First-principles data

crystal	space group	case	method	computed band gap [eV]
PdTiSi2	Pmn21	uniaxially strained by +3% along [100]	DFT (LDA)	0.0
GeSn2C3	C2/m	-	optB86b-vdW	0.0